DFT results

With PBEsol, we obtain for a Tl_In center in tetragonal TaRu2In (P4/mmm, tetragonal) (substituted fraction x = 1/8) a substitution energy of 1.14 eV.
Calculations on monoclinic BaSrInGaO5 (Cm, monoclinic) with WC (remark: doubtful: it includes the strain energy of another functional's geometry) yield a formation enthalpy of -2.25 eV atom⁻¹.
Calculations on a V_Te[0] center (site 2 of 2) in rhombohedral La8SbP3Te4 (R-3m, rhombohedral) (pure-element reservoirs, 32-atom supercell) with PBEsol yield a formation energy E_f of 4.06 eV.
With LDA, we obtain for monoclinic GeGaF5 (C2/c, monoclinic) (remark: doubtful: it includes the strain energy of another functional's geometry) a formation enthalpy of -2.56 eV atom⁻¹.
With r2SCAN+rVV10, we obtain for a neutral S vacancy (3-fold site) in Ni4AuS8 (F-43m) (26-atom cell, from the pure elements) a formation energy E_f of 1.05 eV.
Calculations on a V_Si[0] center (site 8 of 8) in monoclinic Si2CGe (Cm, monoclinic) (pure-element reservoirs, 48-atom supercell) with r2SCAN yield a formation energy E_f of 0.07 eV.
Calculations on cubic V2MoIr (Fm-3m, cubic) with r2SCAN+SOC yield a D(E) averaged from about 0.4 eV below to about 0.4 eV above EF of 1.100 states/eV per atom.
Calculations on the (110) surface of Hf5TaFe4 (P4/mmm) (6.6 Å film) with HSE06 (remark: doubtful) yield a total magnetic moment per atom of 0.45 μB/atom.
With N12, we obtain for S substituting for Te in MgPd7As2Te2 (I4/mmm) (1 in 4) a D(E) averaged from about 0.4 eV below to about 0.4 eV above EF of 0.429 states/eV per atom.
With PBEsol, we obtain for hexagonal Hf6Sn2Ge (P-62m, hexagonal) a bulk modulus B of 130 GPa.
With PBEsol, we obtain for the (100) surface of tetragonal YRh2As2 (P4/nmm, tetragonal) (d_slab = 8.3 Å) a γ_surf of 1.21 J/m^2.
With PBEsol, we obtain for the (110) surface of cubic MoFe2Al (Fm-3m, cubic) (d_slab = 6.1 Å) (remark: not the ground state) a computed bandgap of 0.00 eV.
Calculations on IrRhNi2 (I-4m2) with BEEF-vdW yield a D(E) averaged from about 0.4 eV below to about 0.4 eV above EF of 1.383 states/eV per atom.
With TASK, we obtain for tetragonal PrZnSbO (P4/nmm, tetragonal) a computed bandgap of 0.00 eV.
Calculations on N substituting for O (next to 1 H and 1 S) in H2CoSO5 (C2/c) (10% N) with B3PW91 (remark: doubtful: the run may have ended in a false, metastable or unconverged electronic or spin state) yield a computed widest band gap in the vicinity of the Fermi level of 1.376 eV, a computed ε(lowest unoccupied) − ε(highest occupied) of 1.376 eV, a net μ_spin per cell of 5 μ_B and a largest local spin magnetic moment μ_spin of 2.666 μ_B.
With r2SCAN+D3(BJ), we obtain for Mg substituting for Be in K2SrBe2F8 (R-3m) (1 in 8) a substitution energy of 0.62 eV.